Q: What does DFT (LDA) give for a neutral As-site vacancy (V_As) (site 3 of 4) in Ga5AlN2As4 (P3m1, no. 156) (48-atom cell)?
A: The calculated energy separation between the highest filled and lowest empty states is 0.000 eV.

Task: estimate the DFT-r2SCAN result for SrIrCuO5 (1 1 0) (C2/c, no. 15) (10.1 Å film).
Answer: work function 4.8 eV